Calculated properties

NH4MnAs3S6 in R3 was studied in r²SCAN, where its m*_DOS (electrons) equals 5.3 m_e, its conduction band effective density of states Nc at 300 K equals 3e+20 cm^-3, its energy separation to the next conduction band of the same spin equals 0.02 eV, its effective hole mass equals 5.6 m_e, its hole density-of-states effective mass equals 5.9 m_e and its effective density of states at the valence band edge at 300 K equals 3.6e+20 cm^-3.
Within r2SCAN+rVV10, C18H12Cl2N2O4 in P-1 is found to have a m*_DOS (electrons) of 7.1 m_e, a conduction band effective density of states Nc at 300 K of 4.7e+20 cm^-3, a splitting between the lowest and second-lowest conduction bands of 0.92 eV, an effective hole mass of 22 m_e, a hole density-of-states effective mass of 15 m_e and an effective density of states at the valence band edge at 300 K of 1.4e+21 cm^-3.